Computed values

At the DFT (r2SCAN) level, intermetallic Mg₄Au₂In in No. 166 shows a cell volume per atom of 20.2 Å^3/atom.

At the DFT (r2SCAN) level, Y₃NiSe₂ (yttrium nickel selenide) in No. 71 shows a cell volume per atom of 23.7 Å^3/atom.